DFT results

1. Cs2MoOBr5 (I4mm): HSE06 volume per atom 36.2 Å³/atom
2. CoNi2Ge3 (P4/mmm): PET-OMat-S (machine-learned potential) volume per atom 12.9 Å³/atom